{"compound": "LaMoN3", "space_group": "Ama2", "method": "r2SCAN", "atomic volume [A^3/atom]": 16.3}
{"compound": "Au2RaF12", "space_group": "P-4m2", "method": "r²SCAN+rVV10", "atomic volume [A^3/atom]": 17.4}